Computed values

| Crystal | Symmetry | System | Method | Remark | Electron work function [eV] |
|---|---|---|---|---|---|
| TiPt2Ga | P63/mmc | (10-10) surface plane, d_slab = 7.3 Å | r²SCAN | - | 4.36 |
| Sr2LaRh | R3m | (11-20) surface plane, d_slab = 10.4 Å | HSE03 | - | 2.50 |
| YPtPdIn | - | (110) film, about 12 Å thick, with Al for the outermost In | HSE06 | - | 3.40 |
| CuZn3Ga | Cmcm | (110) surface, 8.1 Å film | vdW-DF-C09 | - | 4.14 |
| D019 MoIr3 | - | (10-10) surface plane, d_slab = 14.2 Å | HSE06 | - | 4.96 |
| Hf2Sn | I4/mcm | (100) surface plane, d_slab = 13.6 Å | PBEsol | - | 3.53 |
| Ta2Ru | I4/mmm | (001) surface plane, d_slab = 14.5 Å | PBEsol | - | 4.30 |
| MgScHfFe | P4mm | (110) surface plane, d_slab = 4.3 Å | WC | - | 3.18 |
| MoAl2 | Cmcm | (001) surface plane, d_slab = 5.5 Å | LDA | - | 4.55 |
| NiAu3 | P4/mmm | (110) surface, 6.1 Å film | r²SCAN | - | 5.24 |
| Nb5Pd4As4 | - | (110)-oriented slab, approximately 7 Å thick, with Ni on the outermost Pd sites | HSE06 | - | 4.18 |
| B3PAsSb | Cm | (010) surface plane, d_slab = 5.1 Å | HSE06 | doubtful | 5.75 |
| Nb4NiAs | P4/mcc | (101) surface plane, d_slab = 3.9 Å | r²SCAN | - | 4.07 |
| HfZr2C3 | P-3m1 | (10-10) surface, 5.7 Å film | TM | - | 3.80 |
| Nb2VC2 | C2/m | (001) surface plane, d_slab = 16.5 Å | r²SCAN | - | 3.21 |
| Hf3Zr6N | Cmc21 | (110) surface plane, d_slab = 8.3 Å | LDA | - | 3.82 |